Calculated properties

Calculations on Ba2SrTi3O9 (space group Cmmm, orthorhombic) (under 5 GPa) with rigid-ion Morse (force field) yield a volume per atom of 12.2 Å³/atom. With DFT (PBEsol), we obtain for TiMnB (space group Fmmm) a density of electronic states g(E) within roughly 0.2 eV on either side of the Fermi level of 0.751 states/eV per atom. With DFT (PBEsol), we obtain for Y2PCl3 (space group P4/mmm) (-4.5% biaxial strain in the (100) plane, other dimensions held) an average nearest-neighbor distance ⟨d_NN⟩ of 2.532 Å, a minimum distance from Cl to its nearest neighbors of 2.494 Å and a longest Cl bond length in the first coordination shell of 2.732 Å. Calculations on Al3PAs2 (space group P3m1) with RPBE yield a C13 of 32.89 GPa, a C33 of 139.5 GPa, a C44 of 36.95 GPa, a Poisson's ratio ν_H in the Hill approximation of 0.247, a H_V (empirical estimate) of 6.294 GPa and an aggregate compressional wave velocity V_P of 6.292 km s⁻¹.